DFT (r2SCAN) gives In2AlGaTeSe3 (space group Cm) an atomic volume of 28.9 Å^3/atom.